* bare wurtzite ZnO(10-10), surface O atom (bonded to 3 Zn, and to Hf of the adsorbate; level with the adsorbate-free surface's top heavy atom; one of 2 alike) beside the adsorbed product of the step HfCl4 → HfCl3* + Cl*, coverage 0.75 per nm²: r2SCAN+rVV10 (remark: the product may have lower forms) min. O-Zn bond distance 2.04 Å, longest O–Zn bond 2.10 Å, surface–adsorbate O–Hf bond length 2.00 Å